DFT results

1. amorphous HfO₂ with 6.7 OH nm⁻² after the reaction O-H* + WF₆ → O-WF₅* + HF, reaction WF5* + H2 → WHF4* + HF, 1.19 nm² supercell, gas pressure 10 Pa: transition-state theory on r2SCAN+rVV10 (remark: not checked against measurements; one patch of a glass that a learned potential made; the precursor's own reaction is doubtful) log10 of the net rate per site in s⁻¹ at 150 °C, for this reaction in the absence of competing ones -16.4, log10 of the net rate per site in s⁻¹ at 250 °C, for this reaction in the absence of competing ones -12.8, log10 of the net rate per site in s⁻¹ at 350 °C, for this reaction in the absence of competing ones -10.4, log10 of the net rate per site in s⁻¹ at 450 °C, for this reaction in the absence of competing ones -8.7
2. bare TiN(100), reaction [C2H6N]* + Ru(acac)2(CO)2 → [C2H6N]Ru(acac)2(CO)* + CO (Ru(acac)2(CO)2 = bis(acetylacetonato)dicarbonylruthenium) at a full inhibitor layer of bis(dimethylamino)dimethylsilane (bound by SiMe2(NMe2)2 → SiC4H12N* + C2H6N*; 1.1 per nm²), 1.78 nm² cell, gas at 10 Pa: transition-state theory on r2SCAN+rVV10 (remark: not checked against measurements; a structure isn't fully relaxed; from a constrained structure, not a true saddle; the true top may be higher; with estimated vibrations) log10 of the net rate per site in s⁻¹ at 150 °C, for this reaction in the absence of competing ones -19.2, log10 of the net rate per site in s⁻¹ at 250 °C, for this reaction in the absence of competing ones -16.5, log10 of the net rate per site in s⁻¹ at 350 °C, for this reaction in the absence of competing ones -14.7
3. a-SiO₂ (4.1 OH/nm²), reaction O-H* + Y(MeCp)3 → O-Y(MeCp)2* + MeCpH (Y(MeCp)3 = tris(methylcyclopentadienyl)yttrium) at a full inhibitor layer of (dimethylamino)trimethylsilane (bound by SiMe3(NMe2) + H* → SiC3H9* + C2H7N; 2.8 per nm²), less one molecule per cell,, 1.45 nm² supercell, gas pressure 10 Pa: transition-state theory on r2SCAN+rVV10 (remark: not checked against measurements; one patch of a glass that a learned potential made; the slab has a lower form; with estimated vibrations) log10 of the net rate per site in s⁻¹ at 150 °C, for this reaction in the absence of competing ones -2.2, log10 of the net rate per site in s⁻¹ at 250 °C, for this reaction in the absence of competing ones -2.4, log10 of the net rate per site in s⁻¹ at 350 °C, for this reaction in the absence of competing ones -2.5
4. clean Cu(111), reaction HfCp(NMe2)3 → C11H22HfN3* + H* (by C-H scission; HfCp(NMe2)3 = (cyclopentadienyl)tris(dimethylamido)hafnium) at a full inhibitor layer of thiophene (bound by thiophene → C4H3S* + ½ H2; 4.7 per nm²), 1.48 nm² supercell, gas pressure 10 Pa: transition-state theory on rev-vdW-DF2//r2SCAN+rVV10 (remark: not checked against measurements; a product has no bond to the surface, and might desorb; assumes that the H is carried off; with estimated vibrations) log10 of the net rate per site in s⁻¹ at 150 °C, for this reaction in the absence of competing ones -19.7, log10 of the net rate per site in s⁻¹ at 250 °C, for this reaction in the absence of competing ones -16.4, log10 of the net rate per site in s⁻¹ at 350 °C, for this reaction in the absence of competing ones -14.2